At the r²SCAN level, BaCa(O2)2 (P21/c) shows a volume of 14.6 Å³ per atom.
At the r²SCAN+rVV10 level, tungsten difluoride dioxide (WO2F2) (P-1, no. 2) shows a volume of 13.5 Å³ per atom.
At the r²SCAN level, a (10-17)-oriented surface of silver scandium tin telluride Ag4ScSn3Te8 (R-3m, no. 166) shows a surface energy of 0.34 J/m².
According to r²SCAN+D4, Li3RhH(C6H3O3N)(C6H4O3N)3·4H2O (P1, no. 1) has a theoretical band gap of 2.27 eV.
At the r²SCAN level, the molybdenum gallium boride Mo2GaB2 (P4/mbm, no. 127) shows an energy of formation of -0.27 eV per atom.
At the HSE level, CaB2C2 (I4/mcm, no. 140) shows a theoretical band gap of 0.98 eV.
According to r²SCAN, the potassium silver indium oxide KAgIn2O4 (P-3m1, no. 164) (elements: metals) has an energy of the cheapest swap of two unlike atoms of 1.22 eV.
At the GGA-PBEsol level, Fe7Rh2Ga (P4/mmm) shows a largest atomic moment of 2.79 μB, a magnetisation of 1.74 T, a size of the spin polarisation at Fermi level of 25 % and a lead of parallel spins over the best other order of 14 meV per magnetic atom.